Simulation summary

Formula, Case, Functional, Remark, Result
gallium monoarsenide, O_As–Sn_Ga center, r2SCAN, -, metastable transition level above valence band (+2/+1) 0.01 eV; metastable transition level above valence band (+1/0) 0.00 eV
hexagonal germanium(IV) oxide, Al_Ge–F_O center, r2SCAN, Al_Ge–F_O(-2) is lower with its parts further apart, metastable transition level above valence band (-1/-2) 4.31 eV